| formula | symmetry | system | measured | theory | remark | calculated bandgap [eV] |
|---|---|---|---|---|---|---|
| rhombohedral SiGe | R3m, no. 160 | (0001) plane strained biaxially by +0.5% | Si0.5Ge0.5 (alloy, amorphous): optical gap 1.45 eV (film, hydrogenated a-Si,Ge:H, about 50 at.% Ge, glow discharge, Tauc plot) | PBE0 | doubtful: the k-points may have missed a band edge, or a crossing of bands | 1.67 |
| orthorhombic potassium lanthanum hafnium oxide KLaHf$_2$O$_6$ | Pmm2, no. 25 | - | - | HSE06@PBE | - | 5.56 |
| cubic indium fluoride InF$_3$ | Pm$\bar{3}$m, no. 221 | (110) plane strained biaxially by -1% | unstrained InF3 (R-3c): band gap 8.2 eV | HSE06@PBE | - | 5.83 |
| GaZnAlO4 | R3m | on the lattice of ScZnAlO4 | - | DFT (PBE) | - | 1.58 |